Calculated properties

Calculations on GaAg2CaGe (space group I4mm) (same cell size and shape as SrAg2GaGe) with MS0 yield a density of states within about 0.2 eV of the Fermi level of 0.400 states/eV per atom. Calculations on AlNi2 (space group Cmc21) (at a pressure of 5 GPa) with r²SCAN-L yield a density of states within about 0.2 eV of the Fermi level of 0.729 states/eV per atom. Calculations on GaMn (space group Cmcm) ([100]–[010] shear strain: +3.6%) with r²SCAN+rVV10 yield a density of states within about 0.2 eV of the Fermi level of 0.536 states/eV per atom, a mean Fermi velocity of 5.155 10⁵ m/s, a spin polarisation near the Fermi level of -46.35 %, a largest spin moment on one atom of 3.514 μB, an energy relative to the unstrained cell of 2.143 meV/atom and a shear stress of 1.298 GPa. With GGA-PBEsol, we obtain for WRu3Al2 (space group P4/mmm) (+2% biaxial strain in the (100) plane, other dimensions held) a density of states within about 0.2 eV of the Fermi level of 0.562 states/eV per atom and a mean in-plane stress, positive in tension of 10.17 GPa. With GGA-PBEsol, we obtain for Au4Pt (space group I4/m) ((100) plane strained biaxially by +1.5%) a density of states within about 0.2 eV of the Fermi level of 0.330 states/eV per atom, an energy relative to the unstrained cell of 2.455 meV/atom and a mean in-plane stress, positive in tension of 1.492 GPa. With WC, we obtain for BiZnAg (space group C2/m) a density of states within about 0.2 eV of the Fermi level of 0.268 states/eV per atom. Calculations on HfZr2 (space group P-62m) with DFT-LDA yield a density of states within about 0.2 eV of the Fermi level of 1.033 states/eV per atom. Calculations on ZnNi2Sc3 (space group P4/mmm) ((100)-plane biaxial strain: +2.4%, cell clamped out of plane) with r²SCAN yield a density of states within about 0.2 eV of the Fermi level of 0.647 states/eV per atom, an energy relative to the unstrained cell of 13.19 meV/atom and a mean in-plane stress, positive in tension of 5.009 GPa.